Simulation summary

[r2SCAN] CaIn₂O₄ (Cmcm): electron band mass = 0.26 m0
[LDA] Rb₃AgI₂ (Immm) (remark: doubtful): electron band mass = 0.63 m0
[LDA] AgAlCl₃Br (P1): electron band mass = 0.36 m0
[LDA] LaSbO₄ (C2/c): electron band mass = 0.43 m0
[PBEsol] Na₂SbO₃F (I4mm): electron band mass = 0.40 m0
[r2SCAN] Rb₂Li₂ThO₄ (C2/m): electron band mass = 0.53 m0
[MGGAC] Cs₂AgAs (Cmcm) (remark: doubtful): electron band mass = 0.42 m0
[r²SCAN+D3(BJ)] Ag₃Al₂GaS₆ (P31m) (remark: doubtful): electron band mass = 0.43 m0
[PBEsol] AgCd₂InS₄ (I4̄2m): electron band mass = 0.09 m0
[PBEsol] CaSWO₆ (P3) (remark: doubtful): electron band mass = 2.53 m0
[r2SCAN] InGa₅B₂N₈ (R3m): electron band mass = 0.28 m0
[r2SCAN] In2Sc2AlN5 (R3m): electron band mass = 0.47 m0